compound  space group  functional  remark  electron band mass [mₑ]
AsOBr  P4/nmm  OFR2  -  0.26
ordered BeZnS1.25Se0.75  No. 156  PBEsol  -  0.26
ordered CaCd1.5Zn0.5O3  No. 5  BLYP  -  0.32
Ag3TaSe4  P-43m  TASK  -  1.52
YInV2O8  No. 82  AM05  doubtful  2.16
MgAlNS  No. 123  WC  doubtful: the gap is so narrow that the bands may be inverted  0.07
Cs2AuAs  No. 63  PBEsol  -  0.38
Ca3SbIBr2  No. 123  rMS-RPBEl  -  0.39
Mg2ZnN2  No. 12  HSE06  -  0.22
Ca2ScAuO6  Fm-3m  HSE06  doubtful  0.52
Ge2As2S5  No. 164  LDA  -  0.25
Ir2SbAsSe2  No. 4  PBEsol  doubtful  0.70
SiGeS4  I41/a  rVV10  -  0.30
LiSr2O6I  R-3  LDA  -  0.70
K7TaO6  R3  r2SCAN  -  0.60
Mg5O2Te3  No. 119  r2SCAN+D4  -  0.25
InGaTeS2  Cmc21  rVV10  -  0.12
Al6PAs3Sb2  No. 115  PBEsol  -  0.19
SrZrP2O8  No. 12  TM  -  1.85
Tl2NaRhF6  No. 225  r2SCAN+rVV10  -  1.02
K2SrGeCl6  No. 146  r2SCAN  doubtful  1.06
ordered CaTe0.2Se0.8  No. 71  optB86b-vdW  doubtful  0.39
LuInOSe2  No. 129  PBEsol+U  -  0.12
ordered AuGaS0.5Se1.5  No. 5  r2SCAN  doubtful: this method may have relaxed the cell to another structure than the given one  0.41
Na2HPS4  P1  TASK  -  1.09
Sc4Se4TeS  C2/m  mBEEF  -  0.57
SrSF  No. 12  WC  -  0.82
CsKS  No. 129  PBEsol  -  0.30
Bi3SbP4S4  No. 1  r2SCAN+D3(BJ)  -  0.24
CdBe3SeTe3  Amm2  PBEsol  -  0.20
Li2ScAlO4  No. 121  mBJ  -  3.40
Pb4At5I3  No. 8  rVV10  -  0.23